First-principles data

near-interface O vacancy with both H and F added, for a-HfO2 on a-In2O3, 0.6 angstroms inside the In2O3 (amorphous) from interface 1 by r²SCAN (remark: one site in one model; its depth differs with its charge; this method missed its lab check) -> oxygen-hydrogen bond length, charge state +2 0.996 Å, O-H stretch harmonic vibrational frequency in the +2 charge state 3060 cm⁻¹, anharmonic O–H stretching frequency, charge state +2 2646 cm⁻¹, harmonic O-D stretching-mode wavenumber in the +2 charge state 2227 cm⁻¹, anharmonically corrected O-D stretch wavenumber for charge state +2 2015 cm⁻¹
bare Cu(111), (cyclopentadienyl)tris(dimethylamido)hafnium adsorbed on a full inhibitor layer of 2,2,6,6-tetramethyl-3,5-heptanedione (enol) (bound by Hthd → C11H19O2* + ½ H2; 1.3 per nm²), less one molecule per cell,, 1.48 nm² cell by rev-vdW-DF2//r2SCAN+rVV10 (remark: not checked against measurements) -> adsorption energy for molecular (undissociated) adsorption, negative if favourable -1.20 eV
Cl-covered Si(001)-2×1, with one Ge atom just under the site, reaction SiCl2(g) + Cl* → SiCl3* (insertion in a surface bond) at a surface Si atom, 2.36 nm² cell by transition-state theory on ωB97M-V//r2SCAN+rVV10 (remark: not checked against measurements) -> log10 r (r in s⁻¹ per free site), from the gas phase at 1 Torr and 400 °C -1.1, log10 r (r in s⁻¹ per free site), from the gas phase at 1 Torr and 600 °C -0.5, log10 r (r in s⁻¹ per free site), from the gas phase at 1 Torr and 800 °C -0.1, log10 r (r in s⁻¹ per free site), from the gas phase at 1 Torr and 1000 °C 0.2, log10 of the rate coefficient in s⁻¹ for crossing the barrier out of the adsorbed state at 400 °C 7.6, log10 of the rate coefficient in s⁻¹ for crossing the barrier out of the adsorbed state at 600 °C 8.4
gas-phase dissociation FeMe2 → FeMe + CH3 by B2GP-PLYP-D3(BJ)//ωB97X-D3(BJ) (remark: not checked against measurements; spin-contaminated) -> dissociation energy at 0 K 2.78 eV
initially bare RuAl(110), after adsorbing 12.0 Cl per nm², removal of one surface atom as AlCl3(g), 1.00 nm² cell by RPBE//r2SCAN+rVV10 (remark: not checked against measurements; a rebuilt layer, which a real surface needn't reach; an upper bound; r2SCAN+rVV10's magnetism here may be an artefact) -> energy required for removal at the least strongly held site found, any ligands being taken from the surface 0.18 eV
Ga2O3 in the amorphous phase, Ga atom (neighbours O at 1.78, 1.88, 1.91 and 1.94 Å; nearest metal Ga at 2.79 Å; 1.91 Å from the defect) at an O vacancy (charge +1; the missing O was bonded to 3 Ga; nearest metals Ga at 1.8 Å, Ga at 1.8 Å, Ga at 1.9 Å, Ga at 3.4 Å and Ga at 3.5 Å) by LAK on r2SCAN geometries (remark: not checked against measurements; a learned potential made the glass; the isotropic part lacks core polarization; this form is never the stable one in HSE06) -> isotropic component of the ⁶⁹Ga hyperfine coupling tensor 1.0 MHz, smallest-magnitude principal value of the ⁶⁹Ga hyperfine tensor -7.3 MHz, ⁶⁹Ga hyperfine coupling Ayy (intermediate-magnitude principal value) -10.1 MHz, ⁶⁹Ga HFC tensor principal value of greatest magnitude 20.2 MHz
electron-impact ion-pair formation from gas-phase AlClI giving AlCl⁺ and I⁻ by r2SCAN-D4//ωB97X-D3(BJ) (remark: not checked against measurements) -> thermochemical threshold at 0 K 7.88 eV
ferroelectric o-phase (Pca21) Hf0.5Zr0.5O2 (001) layer between two grounded W (110) contacts, 8 cation planes thick, ordered alloy, bcc W strained to fit the film, abrupt single-domain model, polarization counted from cubic fluorite, with 1/2 N added for each outermost cation at its top interface, polarized toward the top interface, at the interface that the polarization points toward by r2SCAN+rVV10 (remark: not checked against measurements) -> interfacial separation (outermost film cations to first electrode plane) 2.66 Å, interface-plane rumpling on the electrode side 0.58 Å, Bader charge per unit area of the electrode half nearer the interface 4.36 e/nm², avg. Bader charge, outermost film N -1.48 e, avg. Bader charge, outermost film O -1.26 e, height of the film's outermost N atom relative to its last cation plane 1.47 Å
substitutional In at the Nb site 1.2 Å below the Si-terminated NbSi2(10-12) surface, optimized geometry has In off its nominal site by BEEF-vdW on rescaled rev-vdW-DF2 geometries (remark: the same calculation in rev-vdW-DF2 missed its lab check on pure metals) -> E_subst for In replacing Nb, with μ(In) = E(InH3, gas) − (3/2)E(H2, gas) and μ(Nb) = E(solid Nb) per atom -0.49 eV, segregation energy E_seg with respect to the same type of site at a depth of 4.1 Å (negative if this site is favoured) -2.86 eV
[Ga(H3SiO4)(H2O)5]²⁺ dissolved in water, octahedral, singlet, ligand bound by 1 O, protonated at O ×3; ligand, in any protonation state: silicate by B3LYP-D4/C-PCM with 12 explicit outer waters -> ⟨r(Ga–O_lig)⟩ 1.912 Å, average Ga–Ow bond distance 2.025 Å, nHB donated to outer-shell waters 11, number of hydrogen bonds donated to the solute by outer-shell water molecules 2
isolated neutral Nb–Cd diatomic system, state: lowest found, energy reference: free atoms by scalar-relativistic Hartree-Fock (remark: not checked against measurements) -> interaction energy at a separation of 0.3 Å 11526.4 eV, interaction energy at a separation of 0.35 Å 7936.0 eV, interaction energy at a separation of 0.4 Å 5474.6 eV, interaction energy at a separation of 0.45 Å 3884.1 eV, interaction energy at a separation of 0.5 Å 2853.8 eV, interaction energy at a separation of 0.6 Å 1644.4 eV
c-Si, O-Al pair (O(i)–Al(Si)), charge 0, spin 1/2, about Cs symmetry, nucleus: Si with 4 Si at 2.35 to 2.36 Å, 3.64 Å from the atom with the most spin by r2SCAN on HSE06 geometries (remark: this charge is never the stable one; probably depends on the cell's size; sensitive to the k-mesh; the isotropic part lacks core polarization) -> Fermi-contact hyperfine coupling a for silicon-29 -19.6 MHz, ²⁹Si anisotropic HFCC A_aniso (A∥ = A_iso + 2A_aniso) -6.05 MHz
a-In–Ga–Zn–O with cation ratio In:Ga:Zn = 1:4:1, In atom (bonded to 5 O at 2.08 to 2.20 Å), pristine structure from quench run 2 by r2SCAN with semicore states (remark: such values missed their lab check, which had only other elements; a learned potential made the glass) -> ¹¹⁵In quadrupolar coupling constant C_Q 105 MHz
gas-phase dissociative ionization e⁻ + MoO(OEt) → Mo(OEt) + O⁺ + 2 e⁻ by PBE0-D3(BJ)//ωB97X-D3(BJ) (remark: not checked against measurements) -> thermochemical threshold at 0 K 20.34 eV
TiSi in Pnma, F(i) migration, ∥ [010], fastest axis by r2SCAN+rVV10 + harmonic transition-state theory on rescaled r2SCAN geometries and vibrations (remark: not checked against measurements; most of the impurity would be trapped at vacancies, so a measured diffusivity would be lower) -> base-10 logarithm of the diffusivity D (m²/s) at 100 °C -17.5, base-10 logarithm of the diffusivity D (m²/s) at 400 °C -12.5, base-10 logarithm of the diffusivity D (m²/s) at 800 °C -10.2, diffusion Ea (local Arrhenius slope, 400 °C) 0.83 eV, log10 D0 (D0 in m²/s, T = 400 °C) -6.3
the Al adatom on Al-terminated D022 Al3Ti(001), ideal cut, lowest-energy termination by PBEsol (remark: the same calculation in r2SCAN missed its lab check on pure metals' adatoms) -> Em 0.70 eV, ΔEf + ΔEm for diffusive transport, stoichiometric crystal at 300 °C 1.29 eV